compound  symmetry  system  method  result
(100) Pb4 S1 Se4 Sn1 surface  C2/m  t_film = 12.3 Å  DFT-r2SCAN  calculated smallest direct gap 1.088 eV
Pb3 S4 Sn1  P2_1/m  Sb replacing Pb (site 2 of 3), 1 out of 12  DFT-HSE06  substitution energy 1.5 eV